DFT results

* Ge(110), with one H on each top Ge atom, etch step (*Ge)(*GeH)2Ge(CH3) + HCl(g) → (*Ge)(*GeH)GeCl(CH3) + *GeH2 (HCl breaking the Ge-Ge chain bond), 1.36 nm² cell: HSE06-D3(BJ)//r2SCAN+rVV10 (remark: r2SCAN+rVV10 missed its lab check on barriers; a lower path may exist) activation energy E_a with respect to the adsorbed reactant state 1.91 eV, transition state energy E_TS referenced to the free reactants 1.74 eV, activation energy of the reverse reaction 0.33 eV, overall reaction barrier, taken as the greatest climb from any state to one after it 1.91 eV
* amorphous SiO2 with a surface OH density of 4.1 nm⁻², reaction O-H* + WF6 → O-WF5* + HF (first ligand exchange), 1.45 nm² cell: HSE06-D3(BJ)//r2SCAN+rVV10 (remark: r2SCAN+rVV10 missed its lab check on barriers; one patch of a glass that a learned potential made) activation barrier, largest rise from a minimum to a saddle 0.75 eV, transition state energy E_TS referenced to the non-interacting reactants 0.10 eV, reverse activation energy (largest rise from a minimum to a saddle point) 0.51 eV